DFT results

Formula & Space group & System & Method & Largest principal refractive index at 1550 nm \\
\hline
Mg2HgSe3 & Cc & - & r2SCAN+rVV10 with the gap of HSE06, with independent particles & 2.40 \\
LiAsTe2 & #148 & gap: HSE06, wavelength: 1550, height: 310 & r2SCAN with the gap of HSE06, with independent particles & 3.20 \\
OsV2N6H6 & #193 & - & r2SCAN+rVV10 with the gap of HSE06, with independent particles & 3.41 \\
LiTiPtGa & #216 & - & r2SCAN with the gap of HSE06, with independent particles & 4.20 \\
AgSi2BP4 & #121 & - & r2SCAN with the gap of HSE06, with independent particles & 3.46 \\
AgGa2AsP4 & #121 & - & r2SCAN with the gap of HSE06, with independent particles & 3.56 \\
CdSnTe2 & #156 & - & r2SCAN+rVV10 with the gap of HSE06, with independent particles & 3.77 \\
W2Si3As3Se4 & #174 & - & r2SCAN+rVV10 with the gap of HSE06, with independent particles & 3.42 \\
AgGeSbS3 & P21/c & - & r2SCAN with the gap of HSE06, with independent particles & 3.12 \\
MgCd2GeTe2Se2 & P3m1 & - & r2SCAN+rVV10 with the gap of HSE06, with independent particles & 3.26 \\
2H-WSeS & - & - & r2SCAN+rVV10 with the gap of HSE06, with independent particles & 3.67 \\
Zn4Sb2Te3 & #18 & - & r2SCAN+rVV10 with the gap of HSE06, with independent particles & 3.12 \\